Task: estimate the hybrid DFT (HSE06) result for Rh2PtCu3 (space group Amm2).
Answer: density of states within about 0.2 eV of the Fermi level 0.748 states/eV per atom, shear modulus (Hill average) 67.48 GPa, Young's modulus (Hill average) 181.3 GPa, Poisson's ratio (Hill average) 0.343, longitudinal speed of sound in a polycrystal 4.761 km/s and transverse speed of sound in a polycrystal 2.326 km/s